Calculated properties

compound; symmetry; theory; result
Co2CsS2; I4/mmm; r2SCAN; "Co 3d projected DOS at the Fermi level (states/eV per Co atom) 0.98; S 3p projected DOS at the Fermi level (states/eV per S atom) 0.079"
IrSbTi6; Pm-3; r2SCAN; "mean net atomic charge of Ti from Bader analysis 0.79 e; mean net atomic charge of Ir from Bader analysis -3.02 e; mean net atomic charge of Sb from Bader analysis -1.71 e"